Simulation summary

crystal, symmetry, case, functional, remark, result
tetragonal Hf₃Te₂, I4/mmm, "Ti on the Hf site (TiHf) (10-fold site), 3.7% Ti-doped", rVV10, -, "near-Fermi-level density of states (DOS, window half-width ≈ 0.4 eV) 0.649 states/eV per atom"
FeLiCs₂Cl₆, -, "(110) slab, about 14 Å thick, with fluorine in place of the outermost chlorine", DFT-r2SCAN, -, E_vac − E_VBM 6.64 eV
tetragonal VKRb₂OF₅, I4mm, "Na on the Rb site (Na_Rb), on 1 of 6 sublattice sites", DD-RSH-CAM, doubtful, calculated maximum bandgap in the neighbourhood of the Fermi energy 9.026 eV
monoclinic PdPt₄Fe₅, P2/m, -, vdW-DF, -, net magnetization 1.61 μ_B/atom
orthorhombic BiCuO₃, Pnma, -, DFT-PBEsol, -, calculated electronic band gap 0.00 eV
tetragonal AuNbZr₂, P4/mmm, -, DFT-r2SCAN, -, calculated electronic band gap 0.00 eV
tetragonal CoRu₃Sc₄, I4/mmm, "neutral C at an interstitial site (Cᵢ), 32 atoms per supercell, pure elements as reference", DFT-HSE06, doubtful: it includes the strain energy of another functional's geometry, ΔE_f 0.31 eV
tetragonal Zn₂MnBa₂As₂O₂, I4/mmm, "neutral vacancy on the As sublattice (VAs), 36 atoms per supercell, pure elements as reference", DFT (LDA), doubtful: it includes the strain energy of another functional's geometry, ΔE_f 2.67 eV
InZnAu₄Sr, -, "(100) slab, thickness t ≈ 7 Å", DFT-r2SCAN, -, work function 4.28 eV
CrGa4, R-3m, "Ti substituting for Cr, 1 in 5", DFT-HSE06, -, ΔE_sub 0.11 eV
tetragonal Ag₂Gd, I4/mmm, "(0 0 1) surface plane, 13.9 Å slab", DFT-r2SCAN, -, net magnetization 2.48 μ_B/atom
rhombohedral AgAu₂RhSc₄, R3̄m, -, DFT (LDA), -, calculated electronic band gap 0.00 eV
Pd6SnTe2, Cm, "Ga substituting for Sn, 1 in 4", DFT-r2SCAN, -, "near-Fermi-level density of states (DOS, window half-width ≈ 0.4 eV) 0.414 states/eV per atom"
hexagonal Zr₇Hf₂, P6̄2m, "Ti on the Zr site (TiZr) (11-fold site), on 1 of 21 sublattice sites", optPBE-vdW, doubtful: it includes the strain energy of another functional's geometry, ΔE_sub 0.10 eV
rhombohedral Ni₅Pd₃, R3̄m, -, DFT-PBEsol, -, unit cell dimension a 2.611 Å; cell parameter along the c axis 49.53 Å
rhombohedral Al₅Ag₂Ni, R3m, "(112̄0) surface plane, 4.3 Å slab", DFT-HSE06, "doubtful: the cells may differ in a second way, such as a distortion that only some of them made, so their differences needn't come from the stated change", "near-Fermi-level density of states (DOS, window half-width ≈ 0.2 eV) 0.278 states/eV per atom"
orthorhombic Au₂RbAsS₄, I222, "(0 0 1) surface plane, 8.6 Å slab", DFT-HSE06, -, avg. NN distance r_NN 2.386 Å; extent of the slab's atomic coordinates along the surface normal 7.598 Å; minimum interatomic distance 2.191 Å
tetragonal In₂Al₃AgSe₈, P4̄, -, PET-OMAD-S+D3(BJ) (machine-learned potential), -, E_f -0.57 eV/atom
monoclinic Zn₄AgAuCu, P2/m, -, DFT (LDA), doubtful: it includes the strain energy of another functional's geometry, ΔH_mix relative to Au₂AgZn₄ (R3̄m) and Cu₂AgZn₄ (R3̄m) 15.58 meV/atom
PdS, P63/mmc, "(11-20) surface, 7.2 Å film", DFT-PBEsol, -, work function 5.26 eV
NbWMo14, P4/mmm, "neutral Mo vacancy (site 4 of 5), 32-atom cell", DFT-PBEsol, -, "near-Fermi-level density of states (DOS, window half-width ≈ 0.4 eV) 0.618 states/eV per atom"
monoclinic InSbF₆, C2/m, -, r2SCAN+rVV10, -, calculated maximum bandgap in the neighbourhood of the Fermi energy 3.454 eV; calculated energy gap between occupied and unoccupied states 3.454 eV
SnGe2, Cm, "Sb substituting for Ge (site 6 of 8), 1 in 24", SevenNet-l3i5 (machine-learned potential), -, ΔE_sub 0.25 eV
tetragonal Ag₁₆La₄Ca₄Si₁₅Ge, I4mm, -, DFT-r2SCAN, -, "near-Fermi-level density of states (DOS, window half-width ≈ 0.4 eV) 0.267 states/eV per atom"
monoclinic Sn₄V₆Zr, C2/m, "neutral N at an interstitial site (Nᵢ), 33 atoms per supercell", DFT-r2SCAN, -, maximum atomic displacement in the host lattice 0.066 Å
Pd5Ni4, Immm, -, MACE-MPA-0 (machine-learned potential), -, compression modulus 171 GPa
orthorhombic distrontium stannate, Cmce, "Ga on the Sn site (GaSn), on 1 of 4 sublattice sites", DFT-PBEsol, -, ΔE_sub 1.48 eV
InGaSe2, P3m1, -, rev-vdW-DF2, -, unit cell dimension a 3.917 Å; cell parameter along the c axis 16.43 Å
NbAu2, I4/mmm, "Hf substituting for Nb, 1 in 9", DFT-PBEsol, -, ΔE_sub -0.96 eV
Ca3Zn2Ga, P-3m1, "(11-20) surface, 7.7 Å film", WC, doubtful: it includes the strain energy of another functional's geometry, E_surf 0.95 J/m²
tetragonal Al₅CuTa₂, P4/mmm, "neutral vacancy on the Cu sublattice (VCu), 32 atoms per supercell", DFT-HSE06, -, "near-Fermi-level density of states (DOS, window half-width ≈ 0.4 eV) 0.388 states/eV per atom"
tetragonal Mg₃Si₂, P4/mbm, -, DFT-r2SCAN, -, E_f -0.05 eV/atom